First-principles data

Calculations on V2SnO6 (space group C2/c) with PBEsol yield an E_f of -2.13 eV/atom.

Calculations on ScNi5 (space group F-43m) with r2SCAN yield an E_f of -0.22 eV/atom.

With LAK, we obtain for FeGaN8 (space group P-1) (remark: doubtful: it includes the strain energy of another functional's geometry) an E_f of 0.57 eV/atom.

Calculations on Sn7GeAs8Se8 (space group P2) with LDA yield an E_f of -0.13 eV/atom.

Calculations on CdTe (space group P42/mnm) with PET-MAD-S 1.6 (machine-learned potential) yield an E_f of -0.53 eV/atom. When CdTe (F-43m) is measured, the formation enthalpy is -92.5 kJ/mol (single crystal, 298 K).

Calculations on Cd2MgBeTe4 (space group Cm) with AM05 yield an E_f of -0.45 eV/atom.

Calculations on NbMg2O3 (space group C2/m) with r2SCAN yield an E_f of -2.59 eV/atom.

Calculations on Sn7Ge3PbSi (space group P3m1) with optPBE-vdW yield an E_f of 0.10 eV/atom.

With PBEsol, we obtain for In2S2Se (space group Immm) an E_f of -0.48 eV/atom.

With HSE06, we obtain for Ti2MgCaO6 (space group R3) an E_f of -3.20 eV/atom.

Calculations on Y3Au2Zn (space group P4/mmm) with HSE06 (remark: doubtful: it includes the strain energy of another functional's geometry) yield an E_f of -0.73 eV/atom.

With PBEsol, we obtain for YBS3 (space group C2/m) an E_f of -1.22 eV/atom.